DFT results

Within r2SCAN+U, CrVO4-type VPO₄ (Cmcm) is found to have an energy given off in reacting with ice of 0.26 eV per molecule.
TmAu2 (I4/mmm) was studied in r2SCAN meta-GGA, where its mean ε2 of the transitions between bands from 800 to 2500 nm equals 10.4, its mean absorption of a small sphere in water from 700 to 1350 nm equals 7.1 μm² per μm³ and its mean absorption of a small sphere in water from 400 to 700 nm equals 18.3 μm² per μm³.
Within PBEsol, with HSE06's band energies, trigonal AlGeO₃ (P3̄1m) is found to have a weighted electron mobility, the mobility times the density-of-states mass to the power 3/2 of 45 cm²/(V s) and an electron mobility along c, where the crystal is tetragonal, trigonal or hexagonal of 140 cm²/(V s).
Within r2SCAN meta-GGA, a (310) slab of cubic Ca₆Al₇O₁₆ (I4̄3d) is found to have a surface energy of 1.14 J/m².
Within r2SCAN+rVV10, a (022̄1) slab of rhombohedral TiW₇ (R3̄m) is found to have a surface energy of 4.09 J/m².
Within r2SCAN, harmonic, orthorhombic K₂Au₃ (Immm) is found to have a root-mean-square displacement of Au along one axis at 298 K by r2SCAN of 0.123 Å.
Within r2SCAN meta-GGA, triclinic K₂Ta₃Cl₉ (P1̄) (spin polarisation off) is found to have a calculated least direct gap of 1.51 eV.
rhombohedral BiFeO₃ (R3c) was studied in HSE06 hybrid DFT, where its electronic permittivity equals 6.14, its lowest optical vibration at Γ equals 76 cm⁻¹, its highest vibration at Γ, with the longitudinal shift equals 674 cm⁻¹, its mean frequency of the polar vibrations equals 158 cm⁻¹ and its largest principal refractive index equals 2.52.
triclinic CaBr₄ (P1̄) was studied in HSE06 hybrid DFT, where its calculated least direct gap equals 3.03 eV and its calculated band gap with spin-orbit coupling equals 2.92 eV.
Within r2SCAN+rVV10, tetragonal Ti₄NbIn₃ (I4/mmm) is found to have a volume of 18.2 Å³ per atom.
Mg2SnGeP4 (I-4) was studied in HSE06 with spin-orbit coupling where it matters, over all directions, where its mean electron mass equals 0.43 electron masses.
MgCu2 (Fd-3m) was studied in r2SCAN+rVV10, where its plasma frequency along a equals 7.86 eV, its plasma frequency along b equals 7.86 eV, its plasma frequency along c equals 7.86 eV and its highest plasma frequency of any direction equals 7.86 eV.
A (001) slab of tetragonal MgHgCd₂S₄ (I4̄2m) was studied in r2SCAN+rVV10, where its surface energy equals 0.75 J/m².
monoclinic NaLiZn₃O₄ (Cm) was studied in Boltzmann equation in r2SCAN, where its share of the lattice thermal conductivity that is tunnelling between modes at 300 K by the Boltzmann equation in r2SCAN equals 10.87 %, its ratio of the best direction's lattice thermal conductivity to the worst's at 300 K by the Boltzmann equation in r2SCAN equals 1.46, its lattice thermal conductivity in r2SCAN at 300 K in the worst direction equals 2.64 W/(m K), its mean width of the phonons, as a share of their frequency, at 300 K by the Boltzmann equation in r2SCAN equals 3.98 % and its mean lattice thermal conductivity at 300 K by the Boltzmann equation in r2SCAN equals 3.22 W/(m K).
Within r2SCAN meta-GGA, a (101) slab of tetragonal SmPdSb₂ (P4/nmm) is found to have a surface energy of 0.81 J/m².
Within Boltzmann equation in r2SCAN, with Ca's mass set to 87.6, trigonal Ca₆N₃I₂Br (P3̄m1) (temperature: 300, grain: 20, mass of: Ca, mass: 87.6) is found to have a share of the lattice thermal conductivity that is tunnelling between modes at 300 K by the Boltzmann equation in r2SCAN, with one element's mass changed of 5.40 %, a share of the heat-carrying phonons' scattering that is by four-phonon collisions at 300 K by the Boltzmann equation in r2SCAN, with one element's mass changed of 9.9 %, a free path beyond which half of the heat is carried at 300 K by the Boltzmann equation in r2SCAN, with one element's mass changed of 11.4 nm, a lattice thermal conductivity along a at 300 K by the Boltzmann equation in r2SCAN, with one element's mass changed of 4.46 W/(m K), a lattice thermal conductivity along b at 300 K by the Boltzmann equation in r2SCAN, with one element's mass changed of 4.46 W/(m K) and a lattice thermal conductivity along c at 300 K by the Boltzmann equation in r2SCAN, with one element's mass changed of 1.92 W/(m K).
Within AMSET without the carriers' screening of phonons (r2SCAN's bands fitted to HSE06's, with spin-orbit coupling), ZnAlSbTe (Pmn21) (temperature: 600, bands: hse06, carriers: holes, doping: 19) is found to have a Seebeck coefficient with 10¹⁹ holes per cm³ at 600 K by AMSET of 352 μV/K, a peak power factor with holes at 600 K by AMSET of 16.4 μW/(cm K²), a peak power factor with holes at 600 K by AMSET along the best axis of 19.4 μW/(cm K²), a ratio of the best axis's peak power factor with holes at 600 K by AMSET to the worst axis's at that doping of 1.4 and a peak figure of merit with holes at 600 K for an assumed lattice of 0.65.
Within r2SCAN meta-GGA, orthorhombic KNdZnTe₃ (Cmcm) is found to have an energy of formation of -1.29 eV per atom.
Within DD-r2SCANH, monoclinic NdYI₃ (C2/m) (remark: 4f levels left out) is found to have a calculated band gap of 1.05 eV.
hexagonal Sn₆SiO₈ (P6₃mc) was studied in r2SCAN+rVV10, where its net moment equals 0.00 μB per atom.
Within r2SCAN meta-GGA, β-Nb₂C (P3̄1m) is found to have a density of 7.80 g/cm³, an energy above competing phases of 21 meV/atom, a cohesive energy of 7.40 eV/atom and a states at Fermi level of 0.37 per eV per atom. Experiment gives Nb2C (Fe2N type, P63/mmc) a density of 7800 kg/m³. Experiment gives Nb2C (hexagonal, P63/mmc) a cohesive energy of 8.1 eV per atom (atomization energy from thermochemical data at 298 K).
Ni3CuBe2 (P4/mmm) was studied in r2SCAN+rVV10, where its net moment equals 0.00 μB per atom.
Within r2SCAN meta-GGA, Pd5Te7 (C2/m) is found to have a volume of 24.4 Å³ per atom.
Within r2SCAN, from the Fermi surface, orthorhombic Ta₃NbC₄ (Cmmm) is found to have a mean plasma frequency of 7.29 eV.